Q: What does r²SCAN+rVV10 give for a free-standing (-101) film of 10 cation layers cut from monoclinic (P21/c) HfO2 (bare) (remark: not checked against measurements; the k-mesh can miss a band edge)?
A: The mean ionization potential (IP) of the top and bottom surfaces is 6.89 eV, the E_vac − E_CBM averaged over both faces is 2.38 eV and the calculated VBM–CBM gap (counting any surface states) is 4.5 eV.

Q: What does HSE06 on r²SCAN+rVV10 geometries give for a freestanding ZrO₂ membrane with (001) faces and 4 cation layers, derived from the tetragonal P42/nmc polymorph (indexed in a 3.6 × 3.6 × 5.2 Å basis, double-sided H₂O adsorption, 2 per side per 26 Å² cell) (remark: not checked against measurements; the film left that phase as it relaxed, and what it became depends on the search; sensitive to the arrangement of H; the k-mesh can miss a band edge)?
A: The mean ionization potential (IP) of the top and bottom surfaces is 6.65 eV, the E_vac − E_CBM averaged over both faces is 0.93 eV and the calculated VBM–CBM gap (counting any surface states) is 5.7 eV.

Task: estimate the r²SCAN+rVV10 result for a freestanding Hf₀.₅Zr₀.₅O₂ membrane with (112) faces and 8 cation layers, derived from the tetragonal P42/nmc polymorph (3.6 × 3.6 × 5.2 Å cell setting, Hf/Zr ordered in alternate layers, substitutional NH on 3 O site(s) per 37 Å² of each surface) (remark: not checked against measurements; sensitive to the arrangement of H; the k-mesh can miss a band edge).
Answer: mean ionization potential (IP) of the top and bottom surfaces 4.67 eV, E_vac − E_CBM averaged over both faces 1.00 eV and calculated VBM–CBM gap (counting any surface states) 3.7 eV

Task: estimate the r²SCAN+rVV10 result for an unsupported (100) slab of rutile TiO₂ (space group P42/mnm) containing 6 cation layers ((2×2) cell, peroxide-type oxygen coverage of 2 added O per 54 Å² on each side) (remark: not checked against measurements; the k-mesh can miss a band edge).
Answer: mean ionization potential (IP) of the top and bottom surfaces 7.80 eV, E_vac − E_CBM averaged over both faces 5.38 eV and calculated VBM–CBM gap (counting any surface states) 2.4 eV